Li₈TeS₃ [Pm3̄m]; LDA (remark: doubtful: it includes the strain energy of another functional's geometry); alloy formation enthalpy from the Fm3̄m parent compounds Li₂S and Li₂Te: 36.51 meV per atom